Relaxed structures from a DFT study of interstitial O near the interface of amorphous HfO2 on monolayer WSe2

They can include metastable forms and reference structures, such as a clean host or a free molecule. Learned potentials proposed many of the starting structures, and made any amorphous part.

A periodic cell (H8Hf50O105Se32W16, charge -2), relaxed in HSE06+D3(BJ):
211
Lattice="13.1978 0 0 0 11.4296 0 0 0 20.1295" pbc="T T T"
Se 2.025 0.699 1.631
Se 5.313 0.736 1.636
Se 8.652 0.712 1.566
Se 11.955 0.707 1.589
Se 3.659 3.545 1.629
Se 0.393 3.562 1.589
Se 6.969 3.561 1.56
Se 10.313 3.558 1.558
Se 2.027 6.433 1.613
Se 5.281 6.425 1.599
Se 8.633 6.444 1.558
Se 11.957 6.425 1.569
Se 0.396 9.283 1.602
Se 3.648 9.323 1.637
Se 6.993 9.315 1.596
Se 10.308 9.297 1.58
W 8.647 2.624 3.205
W 11.935 2.614 3.24
W 0.373 5.471 3.245
W 6.983 5.474 3.198
W 10.297 5.472 3.199
W 8.645 8.348 3.218
W 11.938 8.321 3.236
W 5.325 8.358 3.226
W 7.007 11.213 3.241
W 10.295 11.199 3.237
W 2.017 2.604 3.276
W 5.337 2.646 3.265
W 3.653 5.459 3.26
W 2.03 8.333 3.275
W 0.379 11.18 3.275
W 3.673 11.199 3.297
Se 5.336 6.436 4.839
Se 8.639 6.422 4.835
Se 2.015 0.706 4.944
Se 5.369 0.742 4.92
Se 8.655 0.738 4.886
Se 11.924 0.719 4.91
Se 0.361 3.577 4.908
Se 3.661 3.565 4.918
Se 7.027 3.594 4.862
Se 10.277 3.584 4.87
Se 2.005 6.419 4.908
Se 11.914 6.418 4.891
Se 0.369 9.267 4.918
Se 3.694 9.277 4.928
Se 6.994 9.293 4.877
Se 10.287 9.286 4.888
H 5.92 6.455 7.031
O 5.411 3.456 7.269
H 2.794 5.572 7.317
H 8.321 7.018 7.303
H 0.349 0.317 7.528
O 0.142 10.804 7.61
O 0.912 2.072 7.745
O 3.547 6.038 7.688
O 10.915 2.484 7.792
O 6.209 6.155 7.9
O 8.236 7.755 7.914
Hf 5.929 1.731 8.073
O 3.959 0.984 8.22
O 2.726 9.415 8.159
O 7.92 1.345 8.376
O 13.008 4.993 8.44
O 1.042 7.578 8.517
Hf 12.618 3.114 8.615
Hf 4.999 4.665 8.799
O 11.856 8.552 8.754
O 10.533 6.344 8.88
O 5.968 11.198 8.903
Hf 3.03 7.543 9.046
Hf 0.636 9.564 9.013
Hf 2.358 1.905 9.072
O 5.011 8.657 9.09
O 3.14 3.849 9.184
Hf 9.876 8.216 9.201
Hf 9.842 1.993 9.328
Hf 4.027 10.515 9.258
Hf 12.588 6.685 9.422
Hf 6.662 7.479 9.461
O 8.712 3.71 9.614
O 9.768 11.219 9.626
O 5.784 2.844 9.702
O 7.993 9.19 9.784
O 2.134 0.017 9.871
Hf 7.741 11.227 9.85
O 4.487 6.432 10.062
O 11.695 1.321 10.206
O 0.78 2.849 10.201
O 11.24 3.636 10.307
O 6.506 5.285 10.306
Hf 9.854 5.193 10.538
O 1.974 6.181 10.573
O 8.712 7.024 10.623
O 2.3 9.026 10.582
O 13.019 10.544 10.67
O 8.31 1.447 11.03
O 0.009 7.956 11.022
O 10.385 8.974 11.035
O 3.163 2.205 11.115
Hf 7.246 3.327 11.082
Hf 2.285 4.221 11.082
O 11.505 6.175 11.21
O 4.391 10.728 11.292
Hf 11.123 11.02 11.278
O 6.365 7.871 11.536
O 7.029 10.489 11.675
Hf 12.524 2.529 11.763
Hf 1.497 10.871 11.822
Hf 5.289 6.069 11.932
Hf 1.798 7.63 12.049
Hf 8.412 8.777 11.989
O 8.764 4.437 12.087
Hf 4.336 1.199 12.333
O 6.214 1.854 12.253
O 0.766 4.094 12.347
O 3.788 4.753 12.289
O 3.835 7.807 12.549
O 0.647 1.138 12.625
Hf 11.808 7.738 12.567
Hf 5.291 9.362 12.65
O 11.121 1.177 12.666
O 6.263 4.373 12.702
O 9.251 10.67 12.827
O 11.813 9.978 12.936
Hf 7.583 0.516 13.129
O 2.858 0.115 13.21
O 1.236 9.329 13.155
O 11.672 3.548 13.286
O 0.522 6.72 13.29
O 9.797 8.16 13.379
O 5.534 11.277 13.629
O 8.506 2.266 13.686
O 7.158 8.905 13.676
O 11.301 5.996 13.815
O 3.712 2.432 13.929
Hf 7.975 4.314 13.98
Hf 13.051 4.931 14.025
O 5.422 6.394 14.053
O 8.17 6.306 14.21
Hf 10.466 2.259 14.256
Hf 1.866 1.502 14.409
Hf 4.495 4.274 14.355
Hf 10.512 9.967 14.462
O 2.994 5.52 14.63
O 11.943 8.259 14.58
O 4.87 9.017 14.698
O 0.638 3.041 14.762
O 7.561 0.052 15.149
Hf 10.001 6.753 15.086
O 6.409 3.985 15.196
O 9.632 4.06 15.15
Hf 3.639 7.259 15.249
Hf 6.767 7.577 15.169
Hf 0.375 9.284 15.15
O 10.062 0.552 15.384
O 1.351 11.244 15.438
Hf 5.625 10.786 15.593
O 2.16 8.538 15.757
O 12.032 10.505 15.805
O -0.001 5.166 16.041
O 9.911 8.622 15.988
O 11.545 2.508 16.051
O 2.276 2.109 16.429
O 5.3 7.064 16.449
O 4.315 3.898 16.484
O 8.05 6.829 16.587
O 6.041 1.232 16.709
O 6.693 9.406 16.657
Hf 0.258 3.205 16.826
O 10.556 5.838 16.773
O 13.08 8.027 16.874
O 4.039 11.12 16.852
Hf 8.339 0.813 16.972
O 8.154 2.871 17.01
O 3.031 6.593 17.101
Hf 11.405 0.532 17.162
Hf 6.233 3.403 17.152
Hf 10.181 3.752 17.174
Hf 1.938 0.19 17.383
O 0.096 1.19 17.613
O 9.606 10.753 17.6
Hf 12.44 6.158 17.808
Hf 1.751 8.01 17.844
Hf 10.546 8.937 17.888
O 10.055 1.786 17.983
Hf 3.216 3.147 18.023
O 11.97 4.117 18.099
O 6.417 5.155 18.205
O 1.436 3.814 18.29
Hf 4.722 6.494 18.27
O 1.437 9.968 18.29
Hf 5.066 0.574 18.451
Hf 8.031 6.483 18.453
O 7.244 0.121 18.585
Hf 7.016 9.522 18.617
H 12.844 10.184 18.643
O 11.889 10.389 18.58
O 5.204 2.627 18.739
O 3.091 1.198 18.776
O 9.128 4.731 18.835
O 11.183 7.338 18.821
O 8.762 8.422 18.806
O 0.841 6.643 18.9
O 6.377 7.566 18.995
O 3.624 8.099 19.009
O 3.599 4.977 19.156
H 2.672 5.282 19.184
H 4.126 8.933 19.202
O 5.216 10.156 19.241
H 8.727 4.073 19.409

A periodic cell (H8Hf50O105Se32W16, charge -1, net moment 1 μB), relaxed in HSE06+D3(BJ):
211
Lattice="13.1978 0 0 0 11.4296 0 0 0 20.1295" pbc="T T T"
Se 8.684 0.696 1.544
Se 7.005 3.545 1.546
Se 2.056 0.686 1.603
Se 5.352 0.713 1.617
Se 11.982 0.69 1.577
Se 0.419 3.545 1.568
Se 3.695 3.525 1.595
Se 10.351 3.545 1.551
Se 2.064 6.42 1.574
Se 5.329 6.413 1.573
Se 8.668 6.435 1.552
Se 11.98 6.406 1.553
Se 0.418 9.273 1.579
Se 3.69 9.305 1.593
Se 7.04 9.291 1.567
Se 10.334 9.281 1.571
W 5.369 2.635 3.243
W 8.684 2.605 3.191
W 11.97 2.59 3.231
W 3.686 5.435 3.225
W 0.421 5.465 3.217
W 7.022 5.455 3.186
W 10.317 5.463 3.193
W 2.058 8.32 3.241
W 8.68 8.33 3.216
W 11.971 8.298 3.221
W 5.364 8.354 3.197
W 7.044 11.185 3.221
W 10.316 11.189 3.226
W 2.046 2.591 3.25
W 0.424 11.172 3.259
W 3.702 11.172 3.268
Se 5.361 6.423 4.807
Se 8.666 6.406 4.841
Se 2.056 0.695 4.926
Se 5.396 0.72 4.889
Se 8.68 0.722 4.876
Se 11.959 0.699 4.898
Se 0.401 3.568 4.886
Se 3.695 3.552 4.895
Se 7.056 3.575 4.851
Se 10.31 3.569 4.858
Se 2.048 6.41 4.879
Se 11.956 6.398 4.875
Se 0.407 9.252 4.897
Se 3.724 9.257 4.9
Se 7.022 9.277 4.868
Se 10.325 9.272 4.877
H 5.849 6.558 7.026
O 5.425 3.462 7.256
H 2.747 5.578 7.364
H 8.343 7.03 7.367
H 0.35 0.301 7.535
O 0.094 10.803 7.634
O 0.918 2.096 7.719
O 10.884 2.519 7.732
O 3.512 6.057 7.692
O 6.174 6.229 7.87
O 8.262 7.764 7.982
Hf 5.905 1.742 8.097
O 3.945 0.993 8.205
O 2.736 9.408 8.158
O 7.903 1.32 8.366
O 12.982 4.999 8.443
O 1.011 7.604 8.544
Hf 12.606 3.104 8.568
Hf 5.002 4.702 8.773
O 11.86 8.594 8.838
O 10.551 6.383 8.922
O 5.924 11.243 9.029
Hf 2.356 1.932 9.07
Hf 3.011 7.551 9.088
Hf 0.628 9.595 9.059
O 3.155 3.869 9.195
O 5 8.699 9.166
Hf 9.825 2.019 9.271
Hf 9.895 8.246 9.284
Hf 3.977 10.536 9.284
Hf 12.597 6.679 9.453
Hf 6.646 7.498 9.484
O 8.683 3.717 9.553
O 9.796 11.22 9.615
O 5.756 2.876 9.699
O 2.044 0.008 9.756
O 8.027 9.208 9.845
Hf 7.732 11.239 9.882
O 4.498 6.432 10.042
O 11.758 1.33 10.06
O 0.772 2.926 10.172
O 6.545 5.332 10.25
O 11.187 3.609 10.271
Hf 9.799 5.176 10.516
O 1.969 6.216 10.597
O 2.234 9.025 10.568
O 8.766 7.048 10.701
O 13.035 10.498 10.832
O 8.321 1.456 11.018
O 3.127 2.139 11.11
Hf 7.222 3.334 11.059
Hf 2.287 4.253 11.086
O 13.146 7.876 11.108
O 10.47 8.997 11.156
Hf 11.159 11.1 11.151
O 11.474 6.058 11.276
O 4.107 10.741 11.391
O 6.37 7.881 11.549
Hf 12.527 2.637 11.701
O 7.012 10.521 11.697
Hf 1.692 10.955 11.807
Hf 5.288 6.066 11.925
Hf 8.415 8.776 12.048
O 8.793 4.347 12.067
Hf 1.752 7.694 12.101
O 6.241 1.884 12.309
O 0.733 4.236 12.329
O 3.794 4.756 12.263
O 0.632 1.221 12.463
O 11.143 1.188 12.504
Hf 4.277 1.317 12.524
O 3.819 7.82 12.463
O 6.303 4.404 12.638
Hf 11.7 7.588 12.595
Hf 5.239 9.382 12.626
O 9.323 10.641 12.864
Hf 7.606 0.544 13.146
O 1.362 9.444 13.127
O 2.724 0.285 13.397
O 11.738 3.589 13.359
O 0.431 6.978 13.507
O 9.76 8.08 13.47
O 5.478 11.286 13.614
O 7.149 8.935 13.675
O 11.986 9.391 13.69
O 8.691 2.197 13.782
O 3.749 2.552 13.946
Hf 7.974 4.166 13.966
O 5.318 6.366 14.019
Hf 13.139 5 14.126
O 8.037 6.208 14.113
O 11.375 6.163 14.08
Hf 10.755 2.092 14.284
Hf 4.417 4.315 14.398
Hf 1.283 1.357 14.498
O 2.833 5.566 14.565
O 4.82 8.994 14.632
Hf 10.303 9.889 14.647
O 12.505 0.991 14.853
O 0.783 3.281 14.891
O 7.544 0.01 15.108
O 6.374 3.875 15.133
Hf 6.681 7.55 15.082
Hf 0.364 9.282 15.131
Hf 9.746 6.455 15.22
Hf 3.576 7.245 15.248
O 9.562 4.3 15.277
O 10.026 0.449 15.437
Hf 5.579 10.769 15.575
O 1.28 11.018 15.623
O 2.151 8.541 15.736
O 10.085 8.35 15.955
O 13.053 5.225 16.147
O 11.797 10.127 16.138
O 11.47 2.717 16.171
O 5.263 7.026 16.391
O 2.221 2.02 16.471
O 4.287 3.928 16.485
O 7.966 6.866 16.462
O 6.625 9.363 16.567
O 6.036 1.178 16.675
O 13.099 7.92 16.701
Hf 11.622 0.615 16.93
Hf 0.248 3.293 16.934
O 4.032 11.052 16.908
Hf 8.339 0.764 16.961
O 8.158 2.857 17.061
Hf 6.221 3.367 17.113
O 3.025 6.582 17.104
O 10.195 5.871 17.191
Hf 10.103 3.718 17.325
Hf 2.004 0.138 17.474
O 9.08 10.369 17.514
O 0.14 1.26 17.694
Hf 1.756 8.006 17.821
Hf 10.612 9.013 17.838
O 10.077 1.559 17.883
Hf 12.394 6.208 17.888
Hf 3.23 3.089 18.002
O 6.463 5.121 18.115
O 11.928 4.179 18.236
Hf 4.794 6.497 18.236
O 1.485 3.854 18.338
Hf 8.149 6.401 18.334
O 1.416 9.926 18.37
Hf 5.136 0.509 18.469
Hf 7.244 9.509 18.458
O 7.246 0.194 18.624
O 5.217 2.6 18.701
O 11.651 10.639 18.653
O 3.14 1.162 18.846
O 8.884 8.242 18.818
H 12.576 10.414 18.839
O 0.828 6.663 18.895
O 6.493 7.545 18.875
O 11.408 7.6 18.894
O 9.01 4.578 19.045
O 3.684 8.109 18.959
O 3.688 4.953 19.135
H 2.762 5.251 19.149
H 4.238 8.924 19.125
O 5.388 10.09 19.206
H 8.384 3.979 19.46

A periodic cell (H16Hf100O209Se64W32), relaxed in HSE06+D3(BJ):
421
Lattice="13.1978 11.4296 0 -13.1978 11.4296 0 0 0 20.1295" pbc="T T T"
Se -4.555 6.405 1.542
Se -6.217 14.953 1.547
Se -2.874 3.517 1.554
Se 0.393 3.521 1.584
Se 3.657 3.502 1.615
Se -1.241 6.387 1.57
Se 2.029 6.398 1.61
Se 5.294 6.388 1.579
Se -9.555 9.275 1.629
Se -6.202 9.266 1.575
Se -2.885 9.256 1.581
Se 0.394 9.251 1.609
Se 3.65 9.287 1.63
Se 7.01 9.269 1.585
Se 10.318 9.253 1.584
Se -11.175 12.087 1.625
Se -7.883 12.123 1.612
Se -4.533 12.099 1.555
Se -1.235 12.105 1.609
Se 2.021 12.09 1.645
Se 5.318 12.12 1.627
Se 8.66 12.095 1.559
Se 11.957 12.096 1.591
Se -2.867 14.948 1.566
Se 3.653 14.927 1.633
Se 6.972 14.947 1.555
Se 0.393 14.951 1.611
Se -4.544 17.836 1.552
Se -1.228 17.805 1.598
Se 2.024 17.818 1.628
Se 5.282 17.809 1.585
Se 0.395 20.668 1.609
W -1.259 2.574 3.238
W -6.207 5.437 3.184
W -2.903 5.431 3.195
W 0.374 5.429 3.237
W 3.663 5.419 3.241
W -7.872 8.313 3.21
W -4.551 8.303 3.208
W -1.259 8.282 3.24
W 5.331 8.317 3.212
W 8.654 8.304 3.218
W -6.189 11.171 3.219
W -2.902 11.155 3.237
W 7.012 11.169 3.232
W 10.298 11.155 3.237
W -7.858 14.032 3.243
W -4.544 14.011 3.193
W 8.656 14.01 3.193
W -6.205 16.867 3.183
W -2.9 16.86 3.209
W -1.257 19.711 3.249
W 2.019 2.564 3.267
W 2.033 8.297 3.272
W -12.816 11.139 3.275
W 0.382 11.139 3.291
W -9.519 11.157 3.283
W 3.68 11.158 3.296
W -1.261 14.005 3.26
W 2.017 13.99 3.291
W 5.34 14.029 3.257
W 3.66 16.847 3.257
W 0.378 16.855 3.269
W 2.032 19.724 3.279
Se -4.559 6.384 4.833
Se 5.344 6.394 4.822
Se -6.168 14.981 4.84
Se 7.037 14.983 4.843
Se -4.561 17.812 4.84
Se 5.346 17.825 4.826
Se -2.919 3.543 4.864
Se 0.366 3.539 4.901
Se 3.669 3.525 4.899
Se -1.282 6.374 4.887
Se 2.013 6.373 4.892
Se -9.492 9.239 4.917
Se -2.915 9.242 4.885
Se 0.373 9.222 4.926
Se 3.704 9.232 4.921
Se 10.288 9.247 4.893
Se -6.204 9.254 4.858
Se 6.997 9.251 4.868
Se -11.171 12.096 4.934
Se -7.82 12.133 4.901
Se -4.549 12.124 4.873
Se -1.278 12.103 4.921
Se 5.38 12.13 4.917
Se 8.656 12.128 4.879
Se 11.927 12.11 4.907
Se -2.931 14.972 4.873
Se 0.364 14.962 4.931
Se 3.672 14.953 4.917
Se -1.284 17.808 4.907
Se 2.017 17.809 4.911
Se 0.375 20.662 4.926
Se 2.027 12.09 4.954
H 5.903 6.572 7.028
H -7.365 6.699 7.042
H 2.858 5.745 7.157
O 5.469 14.886 7.246
H 2.836 17.111 7.176
H -4.692 7.065 7.34
O -7.752 14.885 7.269
H -4.754 18.494 7.314
H 0.382 0.379 7.491
H 0.389 11.785 7.554
O 0.979 2.152 7.72
O 3.555 6.103 7.714
O 0.162 10.854 7.707
O -2.253 14.017 7.727
O 3.549 17.534 7.664
O 0.137 22.317 7.652
O -2.194 2.48 7.825
O 0.949 13.496 7.77
O -7.059 6.346 7.886
O 6.197 6.257 7.892
O -4.785 7.748 8.012
O 8.354 7.759 7.975
O -10.343 9.371 8.117
Hf -7.236 13.16 8.051
Hf 5.972 13.186 8.093
O 2.783 9.441 8.249
O -9.167 12.401 8.214
O 4.019 12.441 8.298
O -5.228 12.774 8.38
O -0.141 16.492 8.425
O -0.098 5.069 8.476
O 7.982 12.793 8.452
Hf -0.52 14.598 8.535
O 1.024 19.133 8.489
Hf -0.497 3.199 8.589
O 1.073 7.667 8.592
Hf 5.002 16.159 8.701
Hf 5.025 4.707 8.76
O -1.243 8.627 8.921
O -7.17 11.149 8.916
O 6.031 11.21 8.947
O -1.281 20.102 8.866
O -2.523 6.404 9.033
Hf -10.775 13.353 9.02
O -2.548 17.869 8.971
Hf 3.05 7.564 9.101
Hf 0.686 9.652 9.107
Hf 2.382 13.344 9.121
O 3.171 15.251 9.077
Hf 2.977 18.959 9.07
Hf 0.633 21.104 9.059
O 3.195 3.841 9.213
O 5.044 8.65 9.226
Hf -9.127 10.475 9.228
Hf -3.317 13.48 9.23
Hf -3.182 8.273 9.342
O -8.2 8.519 9.334
Hf 4.086 10.549 9.304
Hf 9.925 13.439 9.343
Hf -3.22 19.732 9.27
Hf -6.365 7.502 9.49
Hf 6.767 7.504 9.465
Hf -0.486 18.145 9.489
Hf -0.474 6.709 9.553
O -3.335 11.233 9.635
O -4.443 15.181 9.562
O 8.778 15.167 9.615
O 9.859 11.183 9.728
O -11.089 11.421 9.695
O -7.387 14.28 9.693
O 5.835 14.38 9.684
O 8.073 9.204 9.829
O -5.072 9.213 9.874
Hf -5.395 11.241 9.857
Hf 7.807 11.233 9.882
O 2.127 11.435 9.901
O 4.378 6.322 10.103
O -1.423 12.837 10.07
O 0.81 2.865 10.203
O 0.836 14.462 10.188
O -1.924 15.146 10.245
O -6.641 16.792 10.228
O 6.475 16.969 10.176
O 4.041 17.43 10.218
O -1.517 1.312 10.328
O -1.891 3.64 10.29
Hf -3.341 16.671 10.521
O 1.64 17.726 10.526
O 2.26 20.497 10.535
Hf -3.277 5.187 10.595
O 1.836 6.182 10.609
O -4.376 7.055 10.749
O 2.246 9.044 10.699
O -4.422 18.481 10.683
O -0.183 10.57 10.902
O -0.119 22.038 10.867
O -4.821 12.887 11.021
Hf 7.308 14.733 11.029
Hf -5.91 14.78 11.014
Hf 2.4 15.837 10.964
Hf 2.298 4.252 11.065
O 8.376 12.877 11.092
O -10.059 13.485 11.098
O 3.224 13.694 11.109
O -0.098 19.458 11.144
O -0.017 7.955 11.206
O -2.683 9.016 11.239
Hf -2.035 11.233 11.216
O -2.724 20.4 11.187
O -8.92 10.776 11.302
O 4.365 10.77 11.349
O -1.679 17.516 11.341
O -1.625 6.061 11.383
Hf 11.164 11.054 11.379
O -6.819 7.859 11.589
O 6.417 7.86 11.553
O -6.115 10.516 11.687
O 7.089 10.491 11.701
Hf -11.463 11.1 11.727
Hf -0.655 14.323 11.675
Hf -0.629 2.591 11.79
Hf 5.291 6.085 11.899
Hf 1.612 10.823 11.913
Hf 5.211 17.501 11.894
Hf 1.71 19.2 12.039
O -4.367 4.362 12.111
Hf 8.467 8.748 12.058
Hf -4.732 8.793 12.091
O -4.356 15.789 12.076
Hf 1.791 7.626 12.155
O 3.791 4.726 12.293
O -6.873 13.345 12.307
O 6.261 13.31 12.272
O 0.863 15.79 12.335
O 0.81 4.157 12.387
Hf -8.776 12.709 12.386
Hf 4.342 12.723 12.394
O 0.832 12.878 12.376
O 3.736 16.15 12.419
O 3.798 19.249 12.424
O 3.886 7.795 12.47
O -1.986 12.869 12.49
O 6.323 15.873 12.497
O 0.76 1.251 12.619
Hf -7.936 9.38 12.582
Hf 5.313 9.37 12.62
O -6.881 15.847 12.595
Hf -1.489 19.059 12.633
Hf -1.468 7.639 12.664
O 11.271 12.613 12.794
O 9.368 10.649 12.89
O -3.805 10.675 12.896
O 1.406 21.009 13.048
Hf 7.612 11.942 13.133
Hf -5.527 11.956 13.133
O -1.533 3.681 13.271
O 1.448 9.316 13.268
O -10.237 11.64 13.302
O 2.898 11.609 13.291
O 0.342 11.925 13.35
O -1.333 15.176 13.394
O 0.449 6.886 13.505
O -3.418 19.465 13.496
O -1.283 20.996 13.533
O -3.458 8.103 13.561
O -7.61 11.296 13.587
O 5.58 11.294 13.639
O 0.482 18.596 13.567
O 7.19 8.91 13.692
O -6.082 8.959 13.712
O -1.16 9.356 13.822
O -4.547 13.66 13.776
O 8.528 13.685 13.775
O -9.476 13.942 13.915
Hf -5.279 15.632 13.931
Hf 7.823 15.664 13.92
O 3.672 13.878 13.998
Hf -0.113 4.98 14.088
O -5.265 6.231 14.13
O -1.833 6.192 14.142
O 5.345 6.333 14.056
O -5.132 17.624 14.134
O 5.164 17.727 14.076
Hf -2.57 13.806 14.207
Hf 0.155 16.505 14.191
O -1.668 17.632 14.157
Hf -2.711 2.373 14.266
Hf 4.421 4.358 14.37
Hf -11.296 13.027 14.408
Hf 4.223 15.763 14.439
Hf 1.859 12.885 14.549
O 2.864 5.585 14.591
O -8.449 9.012 14.604
O 4.876 8.987 14.647
O 2.587 17 14.613
O 0.594 3.075 14.804
Hf -2.85 9.927 14.789
Hf 10.283 10.009 14.769
Hf 0.418 20.975 14.839
O 0.746 14.541 14.865
O -2.549 11.96 15.043
O 6.198 15.272 15.043
O -3.621 4.258 15.143
Hf 6.731 7.533 15.111
Hf -6.637 7.56 15.073
O 7.668 11.352 15.114
O -5.555 11.472 15.122
O -6.861 15.295 15.112
O -3.546 15.639 15.138
Hf -3.504 6.484 15.199
Hf 0.448 9.303 15.21
Hf -3.362 17.892 15.172
Hf 3.409 18.718 15.245
Hf 3.622 7.272 15.288
O 10.165 12.059 15.31
O -11.897 11.289 15.364
Hf -7.602 10.773 15.543
Hf 5.635 10.728 15.585
O 1.333 11.147 15.591
O 2.275 8.623 15.844
O 1.899 19.973 15.752
O -2.955 19.76 15.934
O -1.174 21.792 15.881
O -2.947 8.262 16.028
O -1.744 2.576 16.106
O -0.105 5.133 16.092
O -1.678 14.004 16.107
O -1.199 10.126 16.225
O -0.044 16.593 16.231
O 2.281 2.099 16.422
O -5.31 6.98 16.442
O -8.095 7.145 16.397
O 5.305 7.07 16.438
O 4.281 3.949 16.485
O 2.308 13.455 16.524
O 4.206 15.411 16.546
O -5.155 18.284 16.473
O -6.613 9.404 16.619
O 6.706 9.351 16.613
O 0.045 7.812 16.677
O -7.159 12.555 16.702
O 6.091 12.562 16.67
O -9.211 11.093 16.796
Hf 0.198 3.203 16.87
O -3.63 10.622 16.884
O 4.061 11.069 16.877
Hf 8.333 12.169 16.93
O 8.131 14.249 16.86
O -5.074 14.255 16.925
Hf 0.238 14.628 16.936
Hf -1.76 11.968 17.026
Hf -4.973 12.175 17.018
Hf 6.189 14.773 17.031
O 3.069 6.54 17.109
O 9.693 10.551 17.133
Hf 11.392 11.951 17.12
Hf -6.988 14.827 17.104
O -2.943 17.193 17.077
O 2.866 18.033 17.065
O -0.466 19.369 17.103
O -3.2 5.806 17.158
Hf -3.126 3.708 17.306
Hf -3.104 15.093 17.252
Hf -11.265 11.59 17.364
Hf 1.958 11.539 17.513
O 0.079 1.172 17.554
O 0.083 12.571 17.611
Hf -0.713 6.184 17.832
Hf -2.358 20.235 17.84
Hf 1.82 7.966 17.861
Hf -2.645 8.979 17.893
O -3.243 13.017 17.895
Hf 1.563 19.409 17.854
Hf 3.202 3.142 18.025
O 9.975 13.075 17.998
O 6.43 16.566 17.952
O -1.31 4.151 18.122
Hf 3.22 14.517 18.113
O -6.679 16.548 18.077
Hf -0.867 17.472 18.051
O -1.313 15.429 18.211
Hf 4.659 17.884 18.198
O 1.41 3.791 18.3
Hf -5.101 6.373 18.282
Hf 4.825 6.44 18.259
O 1.376 21.384 18.265
O 1.455 9.883 18.373
Hf -8.174 11.946 18.437
O 1.417 15.137 18.415
Hf -4.939 17.866 18.356
O 7.354 11.45 18.541
Hf 5.12 11.923 18.459
O 8.879 8.396 18.626
Hf -6.296 9.376 18.594
Hf 7.093 9.408 18.57
O 11.813 10.467 18.645
O -5.913 11.416 18.603
O -4.445 8.39 18.675
O -10.126 12.587 18.748
O -8.002 14.008 18.669
O 5.245 14.012 18.655
O -1.827 7.5 18.794
O -1.735 10.642 18.777
H -0.426 21.779 18.788
O 0.853 6.592 18.889
O -6.835 7.439 18.919
O 6.532 7.461 18.949
O 3.161 12.55 18.853
O -4.15 15.978 18.939
O 3.519 19.461 18.948
O -4.279 4.522 18.966
O 3.717 8.039 18.988
O 0.788 18.004 18.977
O -2.111 18.671 19.025
O 3.66 4.939 19.145
H -0.851 10.512 19.138
H 2.755 5.284 19.239
H -9.215 8.865 19.19
H 4.205 8.876 19.205
O -8.054 10.101 19.194
O 5.296 10.087 19.216
O 3.59 16.388 19.151
H 2.669 16.688 19.265
H -4.702 15.416 19.491
H 8.396 15.375 19.529
